Formula; Space group; System; Theory; Remark; Result
diffusion of subsurface O toward the Al/Ru-terminated RuAl(110) surface; -; adsorbed oxygen at 10.5 atoms per nm² (8 per cell), only the most loosely bound atom below the surface, moving from its most favorable site between 2.15 and 4.3 Å deep to the most favorable one at most 2.15 Å deep; rev-vdW-DF2 + harmonic transition-state theory; not checked against measurements; "log₁₀(k/s⁻¹) at 200 °C 3.7; log₁₀(k/s⁻¹) at 300 °C 5.3; log₁₀(k/s⁻¹) at 400 °C 6.5"
Sb2Te3; R-3m, No. 166; tetradymite structure, shear on the (0001) plane in the [1-100] direction, all other stress components relaxed; r²SCAN+rVV10; -; "gap between the layers (at 0% shear strain) 2.976 Å; gap between the layers (at 1.4% shear strain) 2.979 Å; gap between the layers (at 3.5% shear strain) 3.016 Å; gap between the layers (at 4.4% shear strain) 3.045 Å; gap between the layers (at 5.2% shear strain) 3.071 Å; gap between the layers (at 6.1% shear strain) 3.100 Å"
Ta; Im-3m, No. 229; random substitution of tantalum by rhodium, 12.0 for every 100 atomic sites of the perfect crystal; LDA on PBEsol geometries; -; N(EF) 0.91 states/(eV atom)
vacancy-compensated Ce-doped zinc-blende ZnO (Ce on 4.17% and vacancies on 4.17% of cation sites); -; zero pressure, one Zn44Ce2O48 SQS; HSE06 on r²SCAN+rVV10 geometries; this method missed its lab check; calculated band gap (counting any defect levels) 2.6 eV
amorphous multicomponent oxide with In, Ga and Zn cations in a mole ratio of 1:4:1; -; "O atom (bonded to 1 In and 3 Ga; 2.76 Å from the defect) at an O vacancy holding one H (charge +1; as H on metal; the missing O was bonded to 3 Ga and 1 Zn; nearest metals Ga at 1.8 Å, Ga at 2.0 Å, Ga at 2.4 Å, Zn at 2.6 Å and Ga at 3.6 Å)"; DFT-r2SCAN; "not checked against measurements; a learned potential made the glass; without the cell's charged background, about 0.2 eV higher per unit of positive charge; with the core hole its sign may differ"; "O 1s BE shift (initial state only) vs. mean O BE of the defect-free film -0.04 eV; initial-state O 1s core-level shift (CLS) from the same atom's binding energy in the pristine structure 0.07 eV"
cubic GaP; -; Au in an interstitial position (Au_i); DFT-HSE06; -; "minimum Au–P interatomic distance in charge state +1 2.34 angstrom; minimum Au–P interatomic distance in charge state -1 2.27 angstrom"
monoclinic HfO2; P21/c; Os on Hf's site, charge +3, spin 1/2, about C1 symmetry, nucleus: O with 1 Os at 1.94 Å and 3 Hf at 2.27 to 2.43 Å, 1.94 Å from the atom with the most spin; DFT-HSE06; -; "isotropic ¹⁷O hyperfine constant A_iso -6.17 MHz; ¹⁷O dipolar hyperfine coupling T (A∥ = a_iso + 2T) -15.7 MHz; ¹⁷O NQCC -6.86 MHz; asymmetry parameter of the electric-field-gradient (EFG) tensor 0.38; site spin magnetisation (Voronoi-cell integration) 0.078 electrons; integrated s spin density inside the atomic PAW sphere 0.001 electrons"
wurtzite GaN; -; Li at the Ga position next to a N vacancy defect (LiGa–VN), charge 0, spin 1/2, about Cs symmetry, nucleus: Ga with 4 N at 1.93 to 1.98 Å, 3.09 Å from the atom with the most spin, mean of 2 alike; PBEsol on HSE06 geometries; "this charge is never the stable one; rough, as it's sensitive to the k-mesh; the isotropic part lacks core polarization"; "gallium-69 contact hyperfine constant 36.3 MHz; ⁶⁹Ga anisotropic hyperfine parameter b (A∥ = a + 2b) 2.22 MHz"